HSE06 on r²SCAN geometries predicts that an In atom (bonded to 6 O; 3.94 Å from the defect) at an O vacancy holding one H (charge -1; as H on metal; the missing O was bonded to 4 In; nearest metals In at 2.0 Å, In at 2.2 Å, In at 2.4 Å, In at 2.6 Å and Ga at 3.4 Å) in amorphous In-Ga oxide (In:Ga = 2:1) (remark: such values missed their lab check, which had only other elements; a learned potential made the glass; it may ionize in a larger cell; metals trap two of the electrons, and in HSE06 such forms are almost never as stable as charge +1; includes a lasting rearrangement of the glass) has a QCC C_Q for In-115 of -218 MHz.
r²SCAN+rVV10 predicts that Pb single atom on defective free-standing 1H-MoSe2 monolayer with one missing Mo atom (remark: not checked against measurements; a trap on the path costs more to leave; leaving the opening costs more) has a penetration barrier through the sheet from the landing site of 0.99 eV.
PBEsol on r²SCAN+rVV10 geometries gives a polar Pca2_1 Hf0.5Zr0.5O2(001) slab between the O faces of two IrO2(100) electrodes shorted together (8 cation planes thick, ordered alloy, rutile IrO2 strained to fit the film, abrupt single-domain model, polarization counted from cubic fluorite, with 1 O added for each outermost cation at its top interface, polarized toward the top interface) (remark: not checked against measurements; carriers spilled into the film in r2SCAN+rVV10, so barriers and fields reflect a pinned band edge, not the interface) an out-of-plane electric field E_z inside the film (negative if antiparallel to P) of 7.5 MV/cm.
r²SCAN+rVV10 predicts that a neutral Si atom on Ga's site in clean GaAs(001)-c(4×4)β, strained by +3.0% in its plane (1.35 nm² cell) has an average Si–host bond length for Si in the third atomic layer of 2.39 Å, a ⟨d(Si–host)⟩, layer 5 of 2.42 Å, a mean length of the Si atom's bonds to the host (in the seventh atomic layer) of 2.41 Å and an average Si–host bond length, ninth atomic layer of 2.42 Å.